1. Sb₃O₂S₃ (I4/mmm): r2SCAN+rVV10 wavelength (dip in reflectance) 470 nm, reflectance (dip in reflectance) 32 %
2. layered double perovskite MnBi₂Cs₄Cl₁₂: r2SCAN+U+rVV10 largest spin moment within a sphere 4.45 μB